Calculated properties

crystal; symmetry; case; theory; remark; result
substitutional W on the Ni site at the Σ3 (111)[1-10] symmetric tilt grain boundary of CsCl-type NiAl; -; Ni-site substitution, d = 1.2 Å from the GB plane, GB area per solute 0.57 nm²; r2SCAN; not checked against measurements; ΔE_seg from a substitutional site in bulk NiAl (negative = attractive) 0.28 eV
one Ni atom on free-standing monolayer 1T-PtSe2 with one Se vacancy in the upper face; -; where it lands from below; r2SCAN+rVV10; -; "QB(Ni) 0.38 e; site-projected moment of Ni (Hirshfeld scheme) 0.29 μ_B; total spin magnetic moment 0 μ_B; shortest Ni-Pt distance 2.31 Å; shortest Ni-Se distance 2.49 Å"
adsorbed Mo monomer on compressively strained Cu(110) (1.5%, biaxial); -; -; transition-state theory on PBEsol with r2SCAN+rVV10's prefactor; "not checked against measurements; the adatom is metastable, as it's lower once it enters or rearranges the surface; functionals disagree on its spin"; "hop frequency per pathway in the easiest direction at 25 °C 1.7e+09 s⁻¹; hop frequency per pathway in the easiest direction at 100 °C 6.6e+09 s⁻¹; hop frequency per pathway in the easiest direction at 250 °C 3.2e+10 s⁻¹; hop frequency per pathway in the easiest direction at 400 °C 7.5e+10 s⁻¹"
MoSi2; I4/mmm; Na on Mo's site, rich limits set by the pure elements or spontaneous vacancies, ignoring other compounds; RPBE on r2SCAN geometries; "not checked against measurements; may not be converged with the cell's size"; "E_sol(Na), Mo-rich, μ_Na = E_bulk(Na) 4.74 eV; E_sol(Na), Si-rich, μ_Na = E_bulk(Na) 3.36 eV"
the reaction Co(acac)2* → Co(CH3C(O)CHC(CH2)O)(acac)* + H* on Si-terminated CoSi2(111); -; acac: acetylacetonate; r2SCAN+rVV10//rev-vdW-DF2; "the same calculation in rev-vdW-DF2 missed its lab check; may be bound too weakly, as this method favours another spin"; "activation energy (Ea) relative to the adsorbed reactant state 0.68 eV; TS energy vs. gas-phase reactant -1.49 eV"
Rh; Fm-3m, #225; isolated [100] wire in vacuum, 0.98 nm in diameter,, periodic cell containing 21 atoms; RPBE on rescaled r2SCAN geometries; this method missed its lab check on elements' work functions; work function 4.46 eV
ferroelectric orthorhombic HfO₂; -; Mn_Hf; r2SCAN with HSE06 band edges; "a charge may not be stable; less sure for a partly filled d or f shell; the host's gap may be too narrow; this method missed its lab check"; "trap level Et − Ev (1+/0) 0.81 eV; trap depth Ec − Et (1+/0) 5.27 eV"
HfAl; Cmcm, #63; 0.2 at.% Hf-rich; RPBE + transition-state theory with r2SCAN vibrations; "the same calculation in r2SCAN missed its lab check on diffusion in compounds; a lower path may exist"; "Ea of the formula-unit net-transport diffusivity (not tracer) at 300 °C, ∥ a 3.00 eV; log10 of the mass-transport (not tracer) diffusion coefficient of whole formula units in cm²/s at 100 °C along the a axis -43.0; log10 of the mass-transport (not tracer) diffusion coefficient of whole formula units in cm²/s at 300 °C along the a axis -28.8; log10 of the mass-transport (not tracer) diffusion coefficient of whole formula units in cm²/s at 400 °C along the a axis -24.9"